Crystal  Space group  Functional  Result
NbTeSe₄  C2/c, no. 15  r2SCAN+rVV10  shortest Se–Se bond length 2.58 Å; Nb–Se nearest-neighbor distance 2.62 Å; Te–Se nearest-neighbor distance 2.83 Å
Mg₃Au₁₂In  P4/mmm, no. 123  r2SCAN  shortest Au–Au bond length 2.89 Å; Mg–Au nearest-neighbor distance 2.89 Å; Au–In nearest-neighbor distance 2.92 Å
TlCoIrCl6  C2  r2SCAN+U+rVV10  Ir–Cl nearest-neighbor distance 2.35 Å; Co–Cl nearest-neighbor distance 2.44 Å; Tl–Cl nearest-neighbor distance 3.14 Å
La4Pd12Sn  Im-3m  r2SCAN  Pd–Sn nearest-neighbor distance 2.65 Å; shortest Pd–Pd bond length 2.76 Å; La–Pd nearest-neighbor distance 3.08 Å
CoInTiSe₃  P2₁/m, no. 11  r2SCAN  Co–Se nearest-neighbor distance 2.36 Å; Ti–Se nearest-neighbor distance 2.51 Å; In–Se nearest-neighbor distance 2.99 Å
Cs2Cr2O7  C2/c  r2SCAN  Cr–O nearest-neighbor distance 1.61 Å; Cs–O nearest-neighbor distance 3.04 Å
Rb3MnCl6  P21/c  r2SCAN+U+rVV10  Mn–Cl nearest-neighbor distance 2.31 Å; Rb–Cl nearest-neighbor distance 3.09 Å
Hf₃Co  Cmcm, no. 63  r2SCAN  Hf–Co nearest-neighbor distance 2.57 Å
Mg₁₄AgGa  Amm2, no. 38  r2SCAN  Mg–Ag nearest-neighbor distance 2.97 Å; Mg–Ga nearest-neighbor distance 2.97 Å; shortest Mg–Mg bond length 3.06 Å
Ca₆Au₅Sn  Immm, no. 71  r2SCAN  Ca–Au nearest-neighbor distance 3.11 Å; Ca–Sn nearest-neighbor distance 3.20 Å
MnFe₂(PO₄)₃  C2/c, no. 15  r2SCAN+U  P–O nearest-neighbor distance 1.51 Å; Fe–O nearest-neighbor distance 1.90 Å; Mn–O nearest-neighbor distance 1.97 Å
CaLa2Ru  C2/m  r2SCAN  La–Ru nearest-neighbor distance 2.67 Å; Ca–Ru nearest-neighbor distance 3.33 Å